{"formula": "rubidium dibromoiodate", "sg": "#194", "case": "constrained to the KIBr2 lattice", "xc": "DFT (r2SCAN)", "⟨ε_∞⟩": 2.874, "static refractive index n(0) averaged over directions": 1.695, "extraordinary minus ordinary refractive index": 0.602}